substitutional Cl on one Si site 4.5 Å below the Si-terminated IrSi(011) surface, shortest axis b, longest axis c; rev-vdW-DF2 (remark: a whole plane shifted sideways, so it may depend on the slab's size); height of Cl above the clean surface's top atoms: -4.38 Å; displacement of Cl from the lattice site: 0.31 Å; distance from Cl to the nearest Ir: 2.48 Å; distance from Cl to the nearest Si: 2.95 Å; Bader charge of Cl: -0.36 e; largest displacement of a host atom: 0.53 Å
W(110) surface reaction step Al(CH₃)₂(s) + WF₆(s) → Al(CH₃)₂F(s) + WF₅(s), with (s) denoting an adsorbed surface species; optB88-vdW//rev-vdW-DF2 (remark: this method puts whole depositions too far uphill; an adsorbed state has a lower form, perhaps behind a barrier; a bond is so stretched that an adsorbate may be little more than its pieces); reaction energy (each species adsorbed separately): -2.32 eV
substitutional In at a lattice site 2.2 Å below the stepped Ir(211) surface; r2SCAN+rVV10 on rescaled rev-vdW-DF2 geometries (remark: the same calculation in rev-vdW-DF2 missed its lab check on pure metals); substitution energy (In taken from gaseous InH3 minus 3/2 H2, Ir returned to solid Ir): -1.91 eV; segregation energy (from the like site 4.6 Å deep, negative if this site is favored): -0.46 eV
silanol-terminated SiO₂ (α-cristobalite, (101) face) with 4.9 single ≡Si–OH sites per nm², surface O atom (bonded to H and Si, and to Al of the adsorbate; level with the adsorbate-free surface's top heavy atom) beside the adsorbed product of the step O-AlMe(OiPr)* + H2O → O-Al(OH)(OiPr)* + CH4 (earlier: AlMe2(OiPr) monomer binds at O-H and loses Me as CH4), at a coverage of 0.61/nm²; HSE06 ΔSCF on r2SCAN+rVV10 geometries (remark: its lab check passed, but had no case like this; the product may have lower forms); core-level O 1s binding energy (from the vacuum level of the adsorbate-free surface, calibrated to one measured line): 540.15 eV; core-level O 1s binding-energy shift (relative to the substrate's own line): 2.20 eV
reaction in which HF₂⁻ cleaves the B–O bond of the borosilicate glass model fragment B(OH)₂-OSi(OH)₃ in an aqueous medium, 3 extra explicit H2O, [etchant] = 1 M, associative pathway; ωB97M-V/SMD//B3LYP-D4 (remark: this method missed its lab check; a lower path may exist); Gibbs energy barrier at 25 °C (largest rise from the reactants or any minimum reached first): 34.0 kJ/mol; log10 of the Eyring rate per bond in s⁻¹ (25 °C, 1 mol/L of etchant): 6.8; log10 of the second-order Eyring rate constant per bond in L mol⁻¹ s⁻¹ (25 °C, dilute limit): 6.8
restructured a-Si₃N₄ with NH₂ and NH groups after substituting Cl for 1.7 NH₂ groups per nm², 1.16 nm² surface cell; HSE06//r2SCAN+rVV10 (remark: one patch of a glass that a learned potential made); highest occupied level of the slab's upper half (relative to vacuum): -6.24 eV; lowest unoccupied level of the slab's upper half (relative to vacuum): -1.04 eV
monoclinic HfO₂, C_O, charge +1, spin 1/2, on the O site with 3 Hf at a mean 2.08 Å, about C1 symmetry, nucleus: Hf with 6 O at 2.07 to 2.25 Å and 1 C at 2.20 Å, 2.2 Å from the atom with the most spin; HSE06 (remark: the isotropic part lacks core polarization); principal ¹⁷⁷Hf hyperfine value (smallest in size): -13.3 MHz; principal ¹⁷⁷Hf hyperfine value (middle in size): -17.6 MHz; principal ¹⁷⁷Hf hyperfine value (largest in size): -18.9 MHz
reaction Ru(CH3C(CH)CHC(CH2)CH3)(EtCp)* → Ru(EtCp)* + CH3C(CH)CHC(CH2)CH3* on Ru(10-15); rev-vdW-DF2 (remark: this method missed its lab check; no saddle, as the path falls straight to the products); energy of the proposed path's top above the adsorbed reactant: 1.08 eV
neutral Mn atom interacting with a neutral Zn atom in vacuum, lowest-energy state found, separate α and β spatial orbitals; scalar-relativistic r2SCAN (remark: spin-contaminated, so the true ground state's may differ); net number of unpaired spins (1.1 Å apart): 1; net number of unpaired spins (1.2 Å apart): 1; net number of unpaired spins (1.3 Å apart): 3; net number of unpaired spins (1.4 Å apart): 3; net number of unpaired spins (1.5 Å apart): 3; net number of unpaired spins (1.8 Å apart): 5
amorphous Al2O3 with 7.2 OH per nm², dicarbonyl(cyclopentadienyl)(ethyl)ruthenium adsorbed, 1.11 nm² cell; rev-vdW-DF2//r2SCAN+rVV10 (remark: not checked against measurements; includes a surface proton's move; one patch of a glass that a learned potential made; the slab has a lower form); molecular adsorption energy (negative if bound): -0.82 eV
AlSb (F-43m), slip by 1/2[1-10] on (111), in the shuffle set, with 2×10²⁰ free holes per cm³; r2SCAN (remark: not checked against measurements); unstable stacking fault energy (also relaxed sideways): 922 mJ/m²; fraction of the slip at the energy's maximum (also relaxed sideways): 0.5
the gas-phase reaction CoCp(CO)2 + H2O → Co(OH)(CO)2 + CpH; ωB97M(2)//PBE0-D3(BJ) (remark: not checked against measurements; far from the other functionals; a ground state's spin is unsure); reaction enthalpy at 298 K: 339.4 kJ/mol
the gas-phase abstraction SiH2I2 + OH → SiHI2 + H2O; ωB97X-D3(BJ); O-H distance (new bond in the second product): 0.96 Å; O-H Mayer bond order (new bond in the second product): 1.00; Hirshfeld charge on the O in the second product: -0.33 e
Ni(CH₂CHCH₂)₂* on Ni(111); r2SCAN+rVV10//rev-vdW-DF2 (remark: the same calculation in rev-vdW-DF2 missed its lab check); adsorption energy (negative if bound): -2.34 eV; formation energy (against Ni(s), CH4(g) and H2(g)): 5.72 eV
gas-phase reaction WF4 → WF3 + F; ωB97M(2)//PBE0-D3(BJ); reaction enthalpy at 298 K: 528.6 kJ/mol
Mo (Im-3m), Nb on Mo's site at the 1/2⟨111⟩ screw dislocation, Burgers vector 1/2⟨111⟩, line along ⟨111⟩, one defect per 8.1 Å of line; PBEsol (remark: the same calculation in r2SCAN missed its lab check in other metals; only the best place tried, as it's hardly bound or is repelled); binding energy to the dislocation (positive if they attract): 0.00 eV